DFT-r2SCAN predicts that alpha-LiNOSi has a bulk modulus of 112 GPa. DFT-r2SCAN gives Ca2Sm3Pt3 [P63/mcm] a bulk modulus of 68 GPa. DFT-r2SCAN predicts that monoclinic Ca₂O₆ScTa [P2₁/c] has a bulk modulus of 169 GPa. DFT-r2SCAN predicts that orthorhombic AgCdO₄V [Pnma] has a bulk modulus of 105 GPa.